Simulation summary

Crystal & Space group & System & Theory & Remark & Result \\
\hline
AgRhGeS$_4$ & Imma & point defect P$_{S}$ (next to 1 Ag, 1 Ge and 2 Rh), 1-in-16 replacement & PBEsol+DMFT & - & largest paramagnetic-state d-shell local moment at long times 0.021 μ_B; largest equal-time local magnetic moment of any d shell 1.193 μ_B \\
L12 NbRu$_3$ & Pm$\bar{3}$m & point defect Cr$_{Nb}$, 1-in-8 replacement & PBEsol+DMFT & - & largest paramagnetic-state d-shell local moment at long times 0.302 μ_B; largest equal-time local magnetic moment of any d shell 2.107 μ_B \\
MnFe$_2$Co$_2$ & P3m1 & - & PBEsol+DMFT & - & largest paramagnetic-state d-shell local moment at long times 2.681 μ_B; largest equal-time local magnetic moment of any d shell 3.153 μ_B \\
Ti$_2$CoZn(1 1 0) surface & P4/mmm & 8.5 Å slab & PBEsol+DMFT & - & largest paramagnetic-state d-shell local moment at long times 0.629 μ_B; largest equal-time local magnetic moment of any d shell 1.725 μ_B; quasiparticle mass enhancement 1.554 \\
Ir$_8$Rh$_2$Co(0 0 1) surface & C2/m & 5.8 Å slab & PBEsol+DMFT & - & largest paramagnetic-state d-shell local moment at long times 0.711 μ_B; largest equal-time local magnetic moment of any d shell 1.621 μ_B; quasiparticle mass enhancement 1.191 \\
Co$_3$Si & I4/mcm & point defect Zn$_{Si}$, 1-in-8 replacement & PBEsol+DMFT & - & largest paramagnetic-state d-shell local moment at long times 0.491 μ_B; largest equal-time local magnetic moment of any d shell 1.485 μ_B \\
full-Heusler Co$_2$FeSi & - & point defect Ge$_{Si}$, 1-in-8 replacement & PBEsol+DMFT & - & largest paramagnetic-state d-shell local moment at long times 2.521 μ_B; largest equal-time local magnetic moment of any d shell 2.725 μ_B \\
NbIr$_3$ & Pm$\bar{3}$m & Bi substituting for Ir, 1 of 24 replaced & PBEsol+DMFT & - & largest paramagnetic-state d-shell local moment at long times 0.038 μ_B; largest equal-time local magnetic moment of any d shell 1.695 μ_B \\
Fe$_4$CoSi & - & (101) surface slab, roughly 11 angstroms thick, using the ordered phase's crystallographic axes, outermost iron atoms replaced by manganese & PBEsol+DMFT & - & largest paramagnetic-state d-shell local moment at long times 3.851 μ_B; largest equal-time local magnetic moment of any d shell 3.947 μ_B \\
ilmenite NiTiO3 & R-3 & Ga substituting for Ti, 1 in 8 & PBEsol+DMFT & not the ground state & largest paramagnetic-state d-shell local moment at long times 1.833 μ_B; largest equal-time local magnetic moment of any d shell 1.885 μ_B \\
YNi$_2$SiP & I4mm & - & PBEsol+DMFT & - & largest paramagnetic-state d-shell local moment at long times 0.039 μ_B; largest equal-time local magnetic moment of any d shell 0.971 μ_B \\
MnZnGa2 & P4/mmm & - & PBEsol+DMFT & - & largest paramagnetic-state d-shell local moment at long times 2.564 μ_B; largest equal-time local magnetic moment of any d shell 2.939 μ_B \\